Calculated properties

r²SCAN run on CdZnV4O12 [P-1] finished: average electron effective mass = 2.86 m0
PBEsol, from the optical spectrum run on Nb2In7C [R-3m], wavelength: 633, thickness: 10 finished: ħω_p (Drude) = 5.04 eV